First-principles data

## hafnium antimonide HfSb2 [P4/nmm], structure optimized with r2SCAN
PBEsol + Boltzmann transport with a constant mean free path results
remark: not checked against measurements
[ρ(B) − ρ(0)]/ρ(0) (orbital, B ⊥ J, mean of three axes, Bλ = 100 T nm): 1.6 %
[ρ(B) − ρ(0)]/ρ(0) (orbital, B ⊥ J, mean of three axes, Bλ = 1000 T nm): 54 %
orbital magnetoresistance with field parallel to current (average of three axes, B times mean free path = 100 T nm): 0.62 %
orbital magnetoresistance with field parallel to current (average of three axes, B times mean free path = 1000 T nm): 9.0 %

## LiAuSn [P63/mmc], r2SCAN structure
PBEsol + Boltzmann transport with a constant mean free path results
remark: not checked against measurements
[ρ(B) − ρ(0)]/ρ(0) (orbital, B ⊥ J, mean of three axes, Bλ = 100 T nm): 2.3 %
[ρ(B) − ρ(0)]/ρ(0) (orbital, B ⊥ J, mean of three axes, Bλ = 1000 T nm): 51 %
orbital magnetoresistance with field parallel to current (average of three axes, B times mean free path = 100 T nm): 1.0 %
orbital magnetoresistance with field parallel to current (average of three axes, B times mean free path = 1000 T nm): 16 %

## LaCoSi3 [I4mm], r2SCAN structure
LAK + Boltzmann transport with a constant mean free path results
remark: not checked against measurements
[ρ(B) − ρ(0)]/ρ(0) (orbital, B ⊥ J, mean of three axes, Bλ = 100 T nm): 0.73 %
[ρ(B) − ρ(0)]/ρ(0) (orbital, B ⊥ J, mean of three axes, Bλ = 1000 T nm): 30 %
orbital magnetoresistance with field parallel to current (average of three axes, B times mean free path = 100 T nm): 0.33 %
orbital magnetoresistance with field parallel to current (average of three axes, B times mean free path = 1000 T nm): 11 %

## Cr-Ga compound CrGa4 [Im-3m], structure optimized with r2SCAN
r2SCAN + Boltzmann transport with a constant mean free path results
remark: not checked against measurements
[ρ(B) − ρ(0)]/ρ(0) (orbital, B ⊥ J, mean of three axes, Bλ = 100 T nm): 2.8 %
[ρ(B) − ρ(0)]/ρ(0) (orbital, B ⊥ J, mean of three axes, Bλ = 1000 T nm): 130 %
orbital magnetoresistance with field parallel to current (average of three axes, B times mean free path = 100 T nm): 0.92 %
orbital magnetoresistance with field parallel to current (average of three axes, B times mean free path = 1000 T nm): 12 %

## NbPd2 [Immm], r2SCAN structure, axes a < b < c
r2SCAN+SOC + Boltzmann transport with a constant mean free path results
remark: not checked against measurements
[ρ(B) − ρ(0)]/ρ(0) (orbital, B ⊥ J, mean of three axes, Bλ = 100 T nm): 0.41 %
[ρ(B) − ρ(0)]/ρ(0) (orbital, B ⊥ J, mean of three axes, Bλ = 1000 T nm): 17 %
orbital magnetoresistance with field parallel to current (average of three axes, B times mean free path = 100 T nm): 0.38 %
orbital magnetoresistance with field parallel to current (average of three axes, B times mean free path = 1000 T nm): 13 %

## LaZn2Al2 [I4/mmm], r2SCAN structure
r2SCAN + Boltzmann transport with a constant mean free path results
remark: not checked against measurements
[ρ(B) − ρ(0)]/ρ(0) (orbital, B ⊥ J, mean of three axes, Bλ = 100 T nm): 1.6 %
[ρ(B) − ρ(0)]/ρ(0) (orbital, B ⊥ J, mean of three axes, Bλ = 1000 T nm): 41 %
orbital magnetoresistance with field parallel to current (average of three axes, B times mean free path = 100 T nm): 0.97 %
orbital magnetoresistance with field parallel to current (average of three axes, B times mean free path = 1000 T nm): 26 %

## V [Im-3m], r2SCAN structure
PBEsol + Boltzmann transport with a constant mean free path results
remark: not checked against measurements
[ρ(B) − ρ(0)]/ρ(0) (orbital, B ⊥ J, mean of three axes, Bλ = 100 T nm): 0.15 %
[ρ(B) − ρ(0)]/ρ(0) (orbital, B ⊥ J, mean of three axes, Bλ = 1000 T nm): 8.2 %
orbital magnetoresistance with field parallel to current (average of three axes, B times mean free path = 100 T nm): 0.072 %
orbital magnetoresistance with field parallel to current (average of three axes, B times mean free path = 1000 T nm): 2.6 %

## Hf-Al compound Hf2Al [I4/mcm], structure optimized with r2SCAN
HSE06 + Boltzmann transport with a constant mean free path results
remark: not checked against measurements
[ρ(B) − ρ(0)]/ρ(0) (orbital, B ⊥ J, mean of three axes, Bλ = 100 T nm): 1.7 %
[ρ(B) − ρ(0)]/ρ(0) (orbital, B ⊥ J, mean of three axes, Bλ = 1000 T nm): 35 %
orbital magnetoresistance with field parallel to current (average of three axes, B times mean free path = 100 T nm): 1.0 %
orbital magnetoresistance with field parallel to current (average of three axes, B times mean free path = 1000 T nm): 17 %

## Y-Mg-Ga compound YMgGa [P-62m], structure optimized with r2SCAN
LAK + Boltzmann transport with a constant mean free path results
remark: not checked against measurements
[ρ(B) − ρ(0)]/ρ(0) (orbital, B ⊥ J, mean of three axes, Bλ = 100 T nm): 2.4 %
[ρ(B) − ρ(0)]/ρ(0) (orbital, B ⊥ J, mean of three axes, Bλ = 1000 T nm): 110 %
orbital magnetoresistance with field parallel to current (average of three axes, B times mean free path = 100 T nm): 0.70 %
orbital magnetoresistance with field parallel to current (average of three axes, B times mean free path = 1000 T nm): 13 %

## NiAs-type RhBi [P63/mmc], r2SCAN structure
LAK + Boltzmann transport with a constant mean free path results
remark: not checked against measurements; the lattice has imaginary phonons at 295 K in one or more functionals
[ρ(B) − ρ(0)]/ρ(0) (orbital, B ⊥ J, mean of three axes, Bλ = 100 T nm): 1.1 %
[ρ(B) − ρ(0)]/ρ(0) (orbital, B ⊥ J, mean of three axes, Bλ = 1000 T nm): 25 %
orbital magnetoresistance with field parallel to current (average of three axes, B times mean free path = 100 T nm): 0.80 %
orbital magnetoresistance with field parallel to current (average of three axes, B times mean free path = 1000 T nm): 13 %

## thallium copper sulfide TlCu2S2 [I4/mmm], structure optimized with r2SCAN
r2SCAN+SOC + Boltzmann transport with a constant mean free path results
remark: not checked against measurements
[ρ(B) − ρ(0)]/ρ(0) (orbital, B ⊥ J, mean of three axes, Bλ = 100 T nm): 0.86 %
[ρ(B) − ρ(0)]/ρ(0) (orbital, B ⊥ J, mean of three axes, Bλ = 1000 T nm): 37 %
orbital magnetoresistance with field parallel to current (average of three axes, B times mean free path = 100 T nm): 0.43 %
orbital magnetoresistance with field parallel to current (average of three axes, B times mean free path = 1000 T nm): 16 %

## lithium lanthanum tantalum oxide Li2LaTa2O7 [I4/mmm], structure optimized with r2SCAN
r2SCAN + Boltzmann transport with a constant mean free path results
remark: not checked against measurements
[ρ(B) − ρ(0)]/ρ(0) (orbital, B ⊥ J, mean of three axes, Bλ = 100 T nm): 0.48 %
[ρ(B) − ρ(0)]/ρ(0) (orbital, B ⊥ J, mean of three axes, Bλ = 1000 T nm): 24 %
orbital magnetoresistance with field parallel to current (average of three axes, B times mean free path = 100 T nm): 0.56 %
orbital magnetoresistance with field parallel to current (average of three axes, B times mean free path = 1000 T nm): 14 %

## Li-Cu-Sn compound Li2CuSn [F-43m], structure optimized with r2SCAN
r2SCAN + Boltzmann transport with a constant mean free path results
remark: not checked against measurements
[ρ(B) − ρ(0)]/ρ(0) (orbital, B ⊥ J, mean of three axes, Bλ = 100 T nm): 0.58 %
[ρ(B) − ρ(0)]/ρ(0) (orbital, B ⊥ J, mean of three axes, Bλ = 1000 T nm): 20 %
orbital magnetoresistance with field parallel to current (average of three axes, B times mean free path = 100 T nm): 0.49 %
orbital magnetoresistance with field parallel to current (average of three axes, B times mean free path = 1000 T nm): 16 %

## SrAu3In3 [Pmmn], r2SCAN structure, axes a < b < c
LAK + Boltzmann transport with a constant mean free path results
remark: not checked against measurements
[ρ(B) − ρ(0)]/ρ(0) (orbital, B ⊥ J, mean of three axes, Bλ = 100 T nm): 4.0 %
[ρ(B) − ρ(0)]/ρ(0) (orbital, B ⊥ J, mean of three axes, Bλ = 1000 T nm): 76 %
orbital magnetoresistance with field parallel to current (average of three axes, B times mean free path = 100 T nm): 2.6 %
orbital magnetoresistance with field parallel to current (average of three axes, B times mean free path = 1000 T nm): 29 %

## full-Heusler YPd2Pb, structure optimized with r2SCAN
HSE06 + Boltzmann transport with a constant mean free path results
remark: not checked against measurements; the lattice has imaginary phonons at 295 K in one or more functionals
[ρ(B) − ρ(0)]/ρ(0) (orbital, B ⊥ J, mean of three axes, Bλ = 100 T nm): 1.7 %
[ρ(B) − ρ(0)]/ρ(0) (orbital, B ⊥ J, mean of three axes, Bλ = 1000 T nm): 42 %
orbital magnetoresistance with field parallel to current (average of three axes, B times mean free path = 100 T nm): 1.3 %
orbital magnetoresistance with field parallel to current (average of three axes, B times mean free path = 1000 T nm): 29 %

## Pd5SnSi [P4/mmm], r2SCAN structure
r2SCAN + Boltzmann transport with a constant mean free path results
remark: not checked against measurements
[ρ(B) − ρ(0)]/ρ(0) (orbital, B ⊥ J, mean of three axes, Bλ = 100 T nm): 2.8 %
[ρ(B) − ρ(0)]/ρ(0) (orbital, B ⊥ J, mean of three axes, Bλ = 1000 T nm): 62 %
orbital magnetoresistance with field parallel to current (average of three axes, B times mean free path = 100 T nm): 0.73 %
orbital magnetoresistance with field parallel to current (average of three axes, B times mean free path = 1000 T nm): 17 %

## strontium nickel germanide SrNiGe2 [Cmcm], r2SCAN-optimized geometry with lattice parameters c < a < b
r2SCAN+SOC + Boltzmann transport with a constant mean free path results
remark: not checked against measurements
[ρ(B) − ρ(0)]/ρ(0) (orbital, B ⊥ J, mean of three axes, Bλ = 100 T nm): 1.8 %
[ρ(B) − ρ(0)]/ρ(0) (orbital, B ⊥ J, mean of three axes, Bλ = 1000 T nm): 51 %
orbital magnetoresistance with field parallel to current (average of three axes, B times mean free path = 100 T nm): 0.78 %
orbital magnetoresistance with field parallel to current (average of three axes, B times mean free path = 1000 T nm): 17 %

## Pd15P2 [R-3], r2SCAN structure
r2SCAN + Boltzmann transport with a constant mean free path results
remark: not checked against measurements
[ρ(B) − ρ(0)]/ρ(0) (orbital, B ⊥ J, mean of three axes, Bλ = 100 T nm): 4.2 %
[ρ(B) − ρ(0)]/ρ(0) (orbital, B ⊥ J, mean of three axes, Bλ = 1000 T nm): 86 %
orbital magnetoresistance with field parallel to current (average of three axes, B times mean free path = 100 T nm): 2.4 %
orbital magnetoresistance with field parallel to current (average of three axes, B times mean free path = 1000 T nm): 36 %

## hafnium molybdenum germanide HfMoGe [Pnma], r2SCAN cell and atomic positions, with c > a > b
PBEsol + Boltzmann transport with a constant mean free path results
remark: not checked against measurements
[ρ(B) − ρ(0)]/ρ(0) (orbital, B ⊥ J, mean of three axes, Bλ = 100 T nm): 2.7 %
[ρ(B) − ρ(0)]/ρ(0) (orbital, B ⊥ J, mean of three axes, Bλ = 1000 T nm): 71 %
orbital magnetoresistance with field parallel to current (average of three axes, B times mean free path = 100 T nm): 1.1 %
orbital magnetoresistance with field parallel to current (average of three axes, B times mean free path = 1000 T nm): 23 %

## Sr-Ni-Sn compound SrNiSn3 [I4mm], structure optimized with r2SCAN
LAK + Boltzmann transport with a constant mean free path results
remark: not checked against measurements
[ρ(B) − ρ(0)]/ρ(0) (orbital, B ⊥ J, mean of three axes, Bλ = 100 T nm): 2.1 %
[ρ(B) − ρ(0)]/ρ(0) (orbital, B ⊥ J, mean of three axes, Bλ = 1000 T nm): 45 %
orbital magnetoresistance with field parallel to current (average of three axes, B times mean free path = 100 T nm): 1.4 %
orbital magnetoresistance with field parallel to current (average of three axes, B times mean free path = 1000 T nm): 21 %

## Al-Ni-Sc compound Al2NiSc [Cmcm], r²SCAN geometry, a < c < b setting
PBEsol + Boltzmann transport with a constant mean free path results
remark: not checked against measurements
[ρ(B) − ρ(0)]/ρ(0) (orbital, B ⊥ J, mean of three axes, Bλ = 100 T nm): 0.76 %
[ρ(B) − ρ(0)]/ρ(0) (orbital, B ⊥ J, mean of three axes, Bλ = 1000 T nm): 22 %
orbital magnetoresistance with field parallel to current (average of three axes, B times mean free path = 100 T nm): 0.37 %
orbital magnetoresistance with field parallel to current (average of three axes, B times mean free path = 1000 T nm): 10 %

## CoIn3 [P42/mnm], r2SCAN structure
HSE06 + Boltzmann transport with a constant mean free path results
remark: not checked against measurements
[ρ(B) − ρ(0)]/ρ(0) (orbital, B ⊥ J, mean of three axes, Bλ = 100 T nm): 2.8 %
[ρ(B) − ρ(0)]/ρ(0) (orbital, B ⊥ J, mean of three axes, Bλ = 1000 T nm): 85 %
orbital magnetoresistance with field parallel to current (average of three axes, B times mean free path = 100 T nm): 2.1 %
orbital magnetoresistance with field parallel to current (average of three axes, B times mean free path = 1000 T nm): 44 %

## cubic ZrP, structure optimized with r2SCAN
PBEsol + Boltzmann transport with a constant mean free path results
remark: not checked against measurements
[ρ(B) − ρ(0)]/ρ(0) (orbital, B ⊥ J, mean of three axes, Bλ = 100 T nm): 0.37 %
[ρ(B) − ρ(0)]/ρ(0) (orbital, B ⊥ J, mean of three axes, Bλ = 1000 T nm): 12 %
orbital magnetoresistance with field parallel to current (average of three axes, B times mean free path = 100 T nm): 0.13 %
orbital magnetoresistance with field parallel to current (average of three axes, B times mean free path = 1000 T nm): 2.9 %

## delta-HfN, structure optimized with r2SCAN
HSE06 + Boltzmann transport with a constant mean free path results
remark: not checked against measurements
[ρ(B) − ρ(0)]/ρ(0) (orbital, B ⊥ J, mean of three axes, Bλ = 100 T nm): 0.48 %
[ρ(B) − ρ(0)]/ρ(0) (orbital, B ⊥ J, mean of three axes, Bλ = 1000 T nm): 8.1 %
orbital magnetoresistance with field parallel to current (average of three axes, B times mean free path = 100 T nm): 0.28 %
orbital magnetoresistance with field parallel to current (average of three axes, B times mean free path = 1000 T nm): 2.7 %